Computed values

Mg12In3Bi (P4/mmm) / r2SCAN / interband part of Im ε(ω) at a photon energy of 3 eV 7.6 / interband part of Im ε(ω) at a photon energy of 5 eV 1.5